Calculated properties

Within TASK on r2SCAN geometries, beryllium-doped 4H-SiC (P6_3mc) containing 1.3×10²¹ cm⁻³ of substitutional Be_Si (2.78% of that sublattice) (periodic array of neutral dopants, site beside 4 C (hexagonal), at the undoped r2SCAN lattice, site symmetry 3m, no spin-orbit coupling) (remark: not checked against measurements; another form is close in energy, and other methods may prefer it) is found to have a shift upon doping of the lowest component of the split minority-spin CBM of 0.111 eV, a spectral weight of the lowest level of the split conduction band edge (minority spin) of 89 %, a doping-induced conduction-band-edge shift ΔEc for the second-lowest split component (minority spin) of 0.403 eV and a spectral weight of the second-lowest-energy component of the split conduction band minimum in the minority-spin channel of 10 %. The band of the O-H stretch of hydrogen-bonded OH bonded to two Hf (one mode per cell) at the reacting site after the step O-H* + HfCp2Cl2 → O-Hf(C5H5)2Cl* + HCl on HfO₂(1̄11) (monoclinic, hydroxylated, terminal OH 2.3/nm², bridging OH 2.3/nm²) (1.3 nm² cell) was studied in r2SCAN+rVV10 (remark: not checked against measurements; the product may have lower forms), where its infrared intensity per cell for polarization perpendicular to the surface equals 73 km/mol. Within r2SCAN, GaSb (F-43m) at a substitutional Te doping level of 2.7×10²⁰ cm⁻³ (Sb-site dopant fraction x = 1.56%) (periodic array of neutral dopants, at the undoped r2SCAN+rVV10 lattice) (remark: not checked against measurements) is found to have a change in the Fermi level's height above the CBM on including SOC (rigid bands of the undoped host filled with as many electrons) of -0.004 eV. interstitial F at the Σ9 (221)[1-10] symmetric tilt grain boundary in fluorite CoSi2 (0.79 solute atoms per nm²) was studied in r2SCAN (remark: the solute changed the boundary's structure), where its expansion normal to the boundary relative to the clean boundary equals 0.01 Å.